{"formula": "Σ61 (650)[001] symmetric tilt grain boundary in fcc Rh", "xc": "r2SCAN meta-GGA", "remark": "a lower structure may exist; may depend on the cell's size", "minimum Rh-Rh distance [Å]": 2.48}